Q: What does r2SCAN+SOC give for a neutral Ir vacancy (site 1 of 3) in Sr2Ir4InGe3 (space group P-4m2) (30-atom cell)?
A: The electronic density of states near the Fermi level (within about 0.4 eV) is 0.459 states/eV per atom.

Task: estimate the rVV10 result for I substituting for Te (site 1 of 3) in ZrTe3 (space group P21/m) (1 in 24).
Answer: electronic density of states near the Fermi level (within about 0.4 eV) 0.328 states/eV per atom

Task: estimate the r2SCAN+rVV10 result for the neutral platinum vacancy (next to 4 Ni, 7 Pt and 1 Si) in Pt5Ni2Si (space group Pbam) (calculated in a cell of 32 atoms).
Answer: electronic density of states near the Fermi level (within about 0.4 eV) 0.684 states/eV per atom, DOS spin polarization near E_F -42.84 %, net spin magnetic moment per cell 10.94 μ_B and highest spin magnetic moment among all atomic sites 1.116 μ_B

Q: What does r2SCAN meta-GGA give for Pb substituting for Pd in B2 PdCu (space group Pm-3m) (1 in 16) (remark: doubtful)?
A: The electronic density of states near the Fermi level (within about 0.4 eV) is 0.504 states/eV per atom.

Q: What does r2SCAN meta-GGA give for Ge5Si4C (space group Imm2) (remark: doubtful: the average over energy may be far from the value at the Fermi level itself, and can even change the other way)?
A: The electronic density of states near the Fermi level (within about 0.4 eV) is 0.056 states/eV per atom.

Task: estimate the r2SCAN meta-GGA result for aluminum at the cobalt position in Ca2CoC2N2 (space group Ibam) (1-in-4 replacement).
Answer: electronic density of states near the Fermi level (within about 0.4 eV) 0.256 states/eV per atom

Q: What does BLYP give for a neutral Cu vacancy (4-fold site) in Sr2PdCu3Sn4 (space group P-4m2) (30-atom cell)?
A: The electronic density of states near the Fermi level (within about 0.4 eV) is 0.469 states/eV per atom.

Task: estimate the rev-vdW-DF2 result for Hf2Ge (space group I4/mcm).
Answer: electronic density of states near the Fermi level (within about 0.4 eV) 0.446 states/eV per atom

Task: estimate the HSE06 hybrid DFT result for InBi (space group P4/nmm).
Answer: electronic density of states near the Fermi level (within about 0.4 eV) 0.252 states/eV per atom

Q: What does HSE06 hybrid DFT give for manganese at the copper position (site 1 of 4) in Pt4PdCu7 (space group P-3m1) (doped with 14.3% manganese)?
A: The electronic density of states near the Fermi level (within about 0.4 eV) is 0.307 states/eV per atom, the DOS spin polarization near E_F is -3.90 %, the net spin magnetic moment per cell is 4.183 μ_B and the highest spin magnetic moment among all atomic sites is 4.256 μ_B.

Task: estimate the SG4 result for Pd7AlGe2 (space group I4/mmm).
Answer: electronic density of states near the Fermi level (within about 0.4 eV) 0.306 states/eV per atom

Q: What does r2SCAN+SOC give for Pd substituting for Pt in Ru4Pt (space group P63/mmc) (12.5% Pd)?
A: The electronic density of states near the Fermi level (within about 0.4 eV) is 0.912 states/eV per atom.